Simulation summary

When a 3-layer stack of BN in Ab Bc Ca stacking (sites lettered from the bottom, anions in capitals, doped by two symmetric gates, carriers at 300 K, atoms held fixed) is calculated with DFT-LDA (remark: not checked against measurements), the share of the carriers on layer 1 from the bottom with 0.3×10¹³ holes per cm² is 0.90, the share of the carriers on layer 2 from the bottom with 0.3×10¹³ holes per cm² is 0.10 and the share of the carriers on layer 3 from the bottom with 0.3×10¹³ holes per cm² is 0.01. We ran DFT-LDA on a 3-layer stack of WS2 in AbA CaC AbA stacking (sites lettered from the bottom, anions in capitals, doped by two symmetric gates, carriers at 300 K, atoms held fixed) (remark: not checked against measurements) and found that its share of the carriers on layer 1 from the bottom with 0.3×10¹³ holes per cm² is 0.23, its share of the carriers on layer 2 from the bottom with 0.3×10¹³ holes per cm² is 0.55, its share of the carriers on layer 3 from the bottom with 0.3×10¹³ holes per cm² is 0.23, its share of the carriers on layer 1 from the bottom with 0.3×10¹³ electrons per cm² is 0.23, its share of the carriers on layer 2 from the bottom with 0.3×10¹³ electrons per cm² is 0.55 and its share of the carriers on layer 3 from the bottom with 0.3×10¹³ electrons per cm² is 0.23.